Crystal	Functional	Remark	Hopping barrier along the easiest diffusion direction [eV]	Energy barrier for the exchange mechanism with a surface atom [eV]
lone Co adatom on the Mo-alloyed Cu(111) surface, with Mo in 25% of top-layer sites	r2SCAN+rVV10	not checked against measurements; functionals disagree on its spin; the added element's arrangement is assumed	0.069	0.534